DFT results

compound; symmetry; theory; result
orthorhombic PtSrS; Pnma, #62; HSE06; calculated band gap 1.18 eV
tetragonal ordered La3In0.5Ga0.5; P4/mmm, #123; PBEsol; phonon-limited resistivity at 300 K 134.7 μΩ cm
ThTaN3; R3c; r2SCAN; net moment 0.00 μB/atom
Mg6RhGe2H6; P-3m1; r2SCAN; volume 13.4 Å³/atom